At the DFT (LDA) level, monoclinic CuInW2O8 in C2/c (remark: doubtful: it includes the strain energy of another functional's geometry) shows an enthalpy of formation of -2.1 eV atom⁻¹.